* P for Si in the film (site 24, with 7 Ti and 2 Si as neighbours) at a contact of amorphous Ti0.50Si0.50 on Si, wide sample 6: r2SCAN (our DFT code, unrelaxed) dopant segregation energy referenced to the bulk -1.00 eV, electron injection barrier shift -0.008 eV
* C-on-Si substitution with 8 Ti and 1 Si neighbours in the film of the a-Ti0.50Si0.50-on-Si contact (site 12, sample 18): r2SCAN (our DFT code, on VASP's structure, k points: 3) dopant segregation energy referenced to the bulk 0.09 eV, electron injection barrier shift 0.052 eV
* a-Ti0.50(Si,Ge)0.50/Si0.5Ge0.5 contact sample no. 10 with P_Ge at film site no. 11 (6 Ti + 2 Si coordination): HSE06 with spin–orbit coupling dopant segregation energy referenced to the bulk -1.59 eV, electron injection barrier shift -0.013 eV
* sample 3 of Si0.5Ge0.5 contacted by amorphous Ti0.50(Si,Ge)0.50 with the Si atom at site 1 of plane 4 (adjacent to 1 Ge and 3 Si) replaced by Ga: HSE06 with spin–orbit coupling dopant segregation energy referenced to the bulk -0.28 eV, electron injection barrier shift 0.616 eV
* silicon contacted by amorphous Ti0.50Si0.50 (wide sample 3) with Al in place of Si at site 3 of plane 5 (4 neighboring Si atoms): r2SCAN (VASP, unrelaxed, k points: 3) dopant segregation energy referenced to the bulk -0.69 eV, electron injection barrier shift 0.417 eV
* B-for-Si substitution at plane 4, site 1 (4-fold coordinated by Si) in a-Ti0.50Si0.50-on-Si contact sample 5: r2SCAN (our DFT code, on VASP's structure, k points: 4) dopant segregation energy referenced to the bulk -0.93 eV, electron injection barrier shift 0.600 eV
* As for Si in the film (site 12, with 4 Ti and 4 Si as neighbours) at a contact of amorphous Ti0.33Si0.67 on Si, sample 1: HSE06 with spin–orbit coupling dopant segregation energy referenced to the bulk -0.54 eV, electron injection barrier shift 0.005 eV
* Se-for-Si substitution at plane 2, site 1 (4-fold coordinated by Si) in a-Ti0.50Si0.50-on-Si contact sample 19: r2SCAN (our DFT code, on VASP's structure) dopant segregation energy referenced to the bulk -1.90 eV, electron injection barrier shift -0.236 eV
* Ga-for-Si substitution at plane 4, site 4 (4-fold coordinated by Si) in a-Ti0.50Si0.50-on-Si contact sample 9: HSE06 with spin–orbit coupling dopant segregation energy referenced to the bulk -1.23 eV, electron injection barrier shift 0.621 eV
* silicon contacted by amorphous Ti0.50Si0.50 (wide sample 7) with S in place of Si at site 5 of plane 3 (4 neighboring Si atoms): HSE06 with spin–orbit coupling dopant segregation energy referenced to the bulk -1.48 eV, electron injection barrier shift -0.411 eV
* P for Si in plane 5 (site 1, with 4 Si as neighbours) at a contact of amorphous Hf0.50Si0.50 on Si, sample 2: r2SCAN (VASP, unrelaxed, k points: 4, spin orbit: False) dopant segregation energy referenced to the bulk -0.25 eV, electron injection barrier shift -0.594 eV
* Sb for Si in plane 1 (site 1, with 4 Si as neighbours) at a contact of amorphous Pt0.50Si0.50 on Si, sample 1: HSE06 with spin–orbit coupling dopant segregation energy referenced to the bulk -1.08 eV, electron injection barrier shift -0.355 eV